[DFT-HSE06] interstitial O in a-InGaZnO4 cooled at a rate of 3 K ps⁻¹, at a site where it rests at charge 0 as a peroxide ion, with O bonded to Ga at 1.98 Å, In at 2.39 Å, In at 2.48 Å, and O bonded to Zn at 2.09 Å, Zn at 2.12 Å, Ga at 2.13 Å (remark: a learned potential made the glass; not checked against measurements, and a related check on crystals missed; the RPA puts such levels lower in energy; one site in one model; includes a lasting rearrangement of the glass): (0/-2) defect level below the bottom of the conduction band = 0.76 eV